gaseous WCl(NH2), name: amidochlorotungsten / B2GP-PLYP-D3(BJ)//ωB97X-D3(BJ) (remark: the singlet is spin-contaminated, so the true gap may differ much; a ground state's spin is unsure) / electronic energy of the singlet state with respect to the quintet state 0.48 eV
wurtzite gallium(III) nitride (P63mc, hexagonal), vacancy-Sn pair (V_N–Sn_Ga), charge +2, atom: Ga with 3 N at 1.89 to 1.90 Å, 2.1 Å from the defect / HSE06 ΔSCF on r2SCAN geometries (remark: such values missed their lab check, which had only other elements) / ΔEB(Ga 2p) relative to the perfect crystal 1.36 eV